D1a Ni4W / r2SCAN + SOC + Boltzmann transport (remark: the same calculation in r2SCAN missed its lab check) / phonon-limited electrical resistivity along a at 295 K 36.7 μΩ·cm / ρ_ph along the c axis at 295 K 19.3 μΩ·cm / orientationally averaged phonon-limited resistivity at 295 K 28.2 μΩ·cm
Cu2LaSi2 (space group I4/mmm) / r2SCAN + SOC + Boltzmann transport (remark: the same calculation in r2SCAN missed its lab check) / phonon-limited electrical resistivity along a at 295 K 13.1 μΩ·cm / ρ_ph along the c axis at 295 K 12.3 μΩ·cm / orientationally averaged phonon-limited resistivity at 295 K 12.8 μΩ·cm